At the PET-MAD-S 1.6 (machine-learned potential) level, Hf1 Si1 Ta1 in No. 62 shows a wavenumber of the lowest-lying optical phonon at the Brillouin zone centre (negative if imaginary) of 90.15 cm⁻¹.
At the PET-OMAD-S (machine-learned potential) level, Ti1 W3 in No. 65 shows a V/N of 15.7 Å^3/atom.
At the DFT (PBE) level, the (110) surface of SnGeSe2 in Cmc21 (12.5 Å film) shows a surface energy γ of 0.17 J/m^2.
According to DFT (PBE), the (11$\bar{2}$0) face of ordered CdSe$_{0.5}$Te$_{0.5}$ in No. 156 (6.8 Å slab) has a valence band maximum below the vacuum level of 5.61 eV.
At the RPBE level, the (110) face of Ge4 Sc1 Ta1 in No. 22 (8.9 Å slab) shows a density of states within about 0.2 eV of the Fermi energy of 0.532 states/eV per atom.
According to MS2, Ge1 Si2 in No. 12 has a computed bandgap of 0.95 eV.
According to optB88-vdW, Ni5 Pd3 in No. 6 has a density of states within about 0.4 eV of the Fermi energy of 1.609 states/eV per atom, an electron spin polarization in an energy window around E$_F$ of -64.65 % and a max. atomic spin moment m$_s$ of 0.737 μB.
At the rSCAN level, In incorporated on the Pd sublattice in Ga5 Pd1 in No. 140 (site fraction 1/4) (remark: doubtful) shows a density of states within about 0.4 eV of the Fermi energy of 0.278 states/eV per atom.
According to DFT (PBE), a (010)-oriented film of S2 Ti1 V1 (≈12-Å-thick layer with the outermost Ti substituted by Zr, indices in the ordered crystal's lattice basis) has a work function φ of 3.04 eV.
According to DFT (PBEsol), a freestanding sheet of Ca1 Cl12 Mg4 Zn1 has a mixing energy relative to isostructural Mg$_2$CaCl$_6$ and Mg$_2$ZnCl$_6$ sheets of 4.894 meV per atom.
According to DFT-LDA, the (111) face of awaruite (Ni$_3$Fe) (6.0 Å slab) (remark: doubtful: it includes the strain energy of another functional's geometry) has a surface energy γ of 2.99 J/m^2.
According to DFT-LDA, Cl1 F1 Ti1 in No. 194 has a magnetization M of 0.25 μB/atom.